Simulation summary

At the GGA-PBEsol level, the YSiO (11-20) surface in R-3m, No. 166 (d_slab = 7.5 Å) shows an E_surf of 1.41 J m-2.

According to MACE-MPA-0+D3(BJ) (machine-learned potential), Mo3WSe6S2 in Cm, No. 8 has a mixing enthalpy with respect to Imm2 Mo3WS8 and Imm2 Mo3WSe8 of 9.141 meV/atom.

At the r2SCAN+D3(BJ) level, a substitutional S impurity at the Se site (S_Se) (site 2 of 4) in Mo3VSe8 in Pmm2, No. 25 (3.12% S doping) shows an average DOS within approximately ±0.4 eV of the Fermi level of 0.330 states/eV per atom.

At the DFT-LDA level, the (100) surface of CuGaAl in P4/nmm (10.2 Å film) (remark: doubtful) shows an average DOS within approximately ±0.2 eV of the Fermi level of 0.286 states/eV per atom.

According to r²SCAN, the BaMgAu2 (11-20) surface in R-3m, No. 166 (d_slab = 14.1 Å) has an average DOS within approximately ±0.2 eV of the Fermi level of 0.513 states/eV per atom.

According to r²SCAN, the ScPt4Al3 (11-20) surface in R-3m, No. 166 (d_slab = 8.6 Å) has an average DOS within approximately ±0.2 eV of the Fermi level of 0.406 states/eV per atom.

At the PET-OMat-S (machine-learned potential) level, Ta2NbN3 in Amm2 shows a G_H of 218.8 GPa, a Young's modulus (Voigt–Reuss–Hill average) of 538.9 GPa and a ν_VRH of 0.232.

At the r2SCAN+rVV10 level, a sheet of Zr4SnSe10 in C2/m (2 layers) shows an EA of 5.46 eV.